Q: What does r²SCAN+rVV10 give for Co2SiSe4 (#82)?
A: The largest local moment is 2.26 Bohr magnetons, the Js is 0.00 T and the energy of the lowest non-ferromagnetic order relative to the ferromagnetic state is -118 meV per magnetic atom.

Task: estimate the r²SCAN+rVV10 result for ThOsI (#164) (remark: the magnetic order is undecided).
Answer: largest local moment 0.15 Bohr magnetons, Js 0.02 T, magnitude of the spin polarization at the Fermi level 36 % and energy of the lowest non-ferromagnetic order relative to the ferromagnetic state 3 meV per magnetic atom

Q: What does r²SCAN+rVV10 give for K2CoO2 (#72)?
A: The largest local moment is 2.30 Bohr magnetons, the Js is 0.00 T and the energy of the lowest non-ferromagnetic order relative to the ferromagnetic state is -36.3 meV per magnetic atom.

Task: estimate the r²SCAN+U result for AgNiF4 (#12).
Answer: largest local moment 1.69 Bohr magnetons, Js 0.15 T and energy of the lowest non-ferromagnetic order relative to the ferromagnetic state 15.8 meV per magnetic atom

Q: What does r2SCAN give for Mn2Rh3Ge (P-3m1)?
A: The largest local moment is 3.87 Bohr magnetons, the Js is 1.29 T, the magnitude of the spin polarization at the Fermi level is 46 % and the energy of the lowest non-ferromagnetic order relative to the ferromagnetic state is 37 meV per magnetic atom.

Task: estimate the r2SCAN result for TlFe2Se2 (#139).
Answer: largest local moment 3.22 Bohr magnetons, Js 0.75 T, magnitude of the spin polarization at the Fermi level 93 % and energy of the lowest non-ferromagnetic order relative to the ferromagnetic state 7 meV per magnetic atom

Q: What does HSE06 give for Cs2AgCl4 (P21/m)?
A: The largest local moment is 0.38 Bohr magnetons, the Js is 0.00 T and the energy of the lowest non-ferromagnetic order relative to the ferromagnetic state is 0.0 meV per magnetic atom.

Task: estimate the r²SCAN+U result for LiMo4O8 (#3).
Answer: largest local moment 1.62 Bohr magnetons and Js 0.08 T

Task: estimate the PBE result for Na4Fe3As4 (#111).
Answer: largest local moment 2.27 Bohr magnetons, Js 0.09 T and magnitude of the spin polarization at the Fermi level 62 %

Q: What does r²SCAN+U give for KCrF4 (P4/mbm)?
A: The largest local moment is 2.37 Bohr magnetons, the Js is 0.00 T and the energy of the lowest non-ferromagnetic order relative to the ferromagnetic state is -8 meV per magnetic atom.

Task: estimate the r²SCAN+rVV10 result for KMn2AsS (I4mm).
Answer: largest local moment 3.87 Bohr magnetons, Js 0.00 T and energy of the lowest non-ferromagnetic order relative to the ferromagnetic state -521 meV per magnetic atom

Q: What does r²SCAN+U give for MnPtF6 (#225)?
A: The largest local moment is 4.12 Bohr magnetons, the Js is 0.00 T and the energy of the lowest non-ferromagnetic order relative to the ferromagnetic state is -21 meV per magnetic atom.

Task: estimate the r²SCAN+U result for Cs2MnCl5 (#62).
Answer: largest local moment 3.79 Bohr magnetons, Js 0.00 T and energy of the lowest non-ferromagnetic order relative to the ferromagnetic state -20 meV per magnetic atom

Task: estimate the r²SCAN+U result for RbCrO2 (#122).
Answer: largest local moment 2.39 Bohr magnetons, Js 0.53 T, magnitude of the spin polarization at the Fermi level 100 % and energy of the lowest non-ferromagnetic order relative to the ferromagnetic state 20 meV per magnetic atom

Q: What does r2SCAN give for Eu2ZnSi3 (#191)?
A: The largest local moment is 6.80 Bohr magnetons, the Js is 0.00 T, the magnitude of the spin polarization at the Fermi level is 0.0 % and the energy of the lowest non-ferromagnetic order relative to the ferromagnetic state is -2 meV per magnetic atom.

Q: What does r²SCAN+U give for KFeSi2O6 (P1)?
A: The largest local moment is 3.78 Bohr magnetons, the Js is 0.00 T and the energy of the lowest non-ferromagnetic order relative to the ferromagnetic state is -121 meV per magnetic atom.

Task: estimate the r2SCAN result for CrF2 (#14).
Answer: largest local moment 3.10 Bohr magnetons, Js 1.19 T and energy of the lowest non-ferromagnetic order relative to the ferromagnetic state 2 meV per magnetic atom
Experiment gives it an ordered moment of 3.96 μB (distorted rutile, for Cr).

Q: What does r2SCAN give for K2Cu2ZnO4 (I4/mmm)?
A: The largest local moment is 0.49 Bohr magnetons, the Js is 0.00 T and the energy of the lowest non-ferromagnetic order relative to the ferromagnetic state is -51 meV per magnetic atom.

Task: estimate the r2SCAN result for USbAs (#129).
Answer: largest local moment 2.11 Bohr magnetons, Js 0.00 T, magnitude of the spin polarization at the Fermi level 0.0 % and energy of the lowest non-ferromagnetic order relative to the ferromagnetic state -23 meV per magnetic atom

Q: What does r2SCAN give for Cs3IrO5 (#140)?
A: The largest local moment is 0.92 Bohr magnetons.

Task: estimate the r2SCAN result for UPdAs (#164).
Answer: largest local moment 2.61 Bohr magnetons and magnitude of the spin polarization at the Fermi level 99 %

Q: What does r²SCAN+rVV10 give for Co5S4Br2 (#115)?
A: The largest local moment is 2.28 Bohr magnetons, the Js is 0.00 T and the energy of the lowest non-ferromagnetic order relative to the ferromagnetic state is -187 meV per magnetic atom.

Q: What does r²SCAN+U give for monoclinic La2CoMnO6?
A: The largest local moment is 2.68 Bohr magnetons.

Q: What does PBE give for LiMnCrS4 (#74)?
A: The largest local moment is 2.93 Bohr magnetons, the Js is 0.56 T, the magnitude of the spin polarization at the Fermi level is 28 % and the energy of the lowest non-ferromagnetic order relative to the ferromagnetic state is 2 meV per magnetic atom.